DFT results

| crystal | space group | case | functional | remark | highest phonon wavenumber at q = 0 (without LO–TO splitting) [cm⁻¹] |
|---|---|---|---|---|---|
| barium zinc germanide (BaZnGe3) | I4mm | - | PBEsol | without LO-TO splitting | 204 |
| magnesium cadmium mercury selenide (Mg2CdHg4Se7) | R3m | - | PBEsol | without LO-TO splitting | 293 |
| L12 FePt3 | Pm-3m | biaxially strained by -0.8% in the (001) plane | PBEsol | not the ground state; without LO-TO splitting | 199 |
| HS2Sb | C2/m | - | r2SCAN+D3(BJ) | without LO-TO splitting | 2606 |
| Na2RhO2F | P-3m1 | - | r2SCAN+D3(BJ) | without LO-TO splitting | 535 |
| ruthenium silicide (Ru2Si) | I4/mmm | using the Pt2Si cell parameters | PBEsol | without LO-TO splitting | 366 |
| Ta-Cu compound TaCu3 | Pm-3m | using the VCu3 cell parameters | r2SCAN | without LO-TO splitting | 213 |
| O5Sb2Zr | Cmc21 | - | PBEsol | without LO-TO splitting | 798 |
| SeTe3Zn4 | Amm2 | - | r2SCAN+D3(BJ)-ATM | without LO-TO splitting | 207 |
| Au3Zn2Al | Cmmm | at 2.5 GPa | PET-OMat-S (machine-learned potential) | without LO-TO splitting | 252 |
| lead tin sulfide (Pb3SnS4) | C2/m | biaxially strained by -0.75% in the (001) plane | SevenNet-l3i5 (machine-learned potential) | without LO-TO splitting | 236 |
| Hg3Se2Te | P3m1 | using the Cd3Se2Te cell parameters | Stillinger-Weber (force field) | without LO-TO splitting | 213 |
| Al2BiSbTe4 | P2/m | under 2 GPa | HSE06 | without LO-TO splitting | 263 |
| GeMoO2 | R-3m | [11-20] axis strained uniaxially by -2% | r2SCAN | without LO-TO splitting | 583 |
| zinc mercury telluride (ZnHg3Te4) | P-43m | - | r2SCAN | without LO-TO splitting | 160 |
| calcium hafnium lead oxide (Ca3Hf2PbO9) | P-3m1 | - | SevenNet-l3i5 (machine-learned potential) | without LO-TO splitting | 839 |